Computed values

Compound  Symmetry  Case  Method  Remark  Result
AuGa3As2Se2  #115  -  PBEsol  -  heat of formation -0.28 eV/atom
Mn2Fe2Ni3  #160  at 10 GPa  PBEsol  -  relative volume change -4.173 %
CrPd12Sn3  P4/mmm  -  SevenNet-l3i5 (machine-learned potential)  -  G_VRH 47.44 GPa; Young's modulus (Voigt–Reuss–Hill average) 128.9 GPa; elastic stiffness constant C11 196.1 GPa; elastic stiffness constant C12 130.7 GPa; elastic stiffness constant C13 131.6 GPa; elastic stiffness constant C33 191.8 GPa
ordered SnS1.5Te0.25Se0.25  #6  -  LDA  doubtful: it includes the strain energy of another functional's geometry  heat of formation -0.32 eV/atom
Be4FeSn  #216  -  r2SCAN  -  heat of formation 0.11 eV/atom
CaAuBi  #186  -  optB86b-vdW  -  electronic DOS in a window of about ±0.2 eV centered on the Fermi energy 0.172 states/eV per atom
ErAuCu4  #216  -  PBEsol  -  V/N 14.3 Å^3/atom
ordered BaPdSe0.5S1.5  #5  -  r2SCAN  -  me* 0.53 m_0